h-BN, Be_B-C_N associate, at the measured lattice, charge 0, spin 1, about C2v symmetry, nucleus: B with 3 N at 1.41 to 1.47 Å, 3.05 Å from the atom with the most spin, mean of 2 alike; HSE (remark: the ground state is unsure); ¹¹B nuclear quadrupole coupling eQV_zz/h 3.76 MHz; EFG asymmetry (Vxx − Vyy)/Vzz 0.21; N↑ − N↓ in the atom's Voronoi cell 0.004 electrons; site-projected net spin of p character (PAW sphere) 0.003 electrons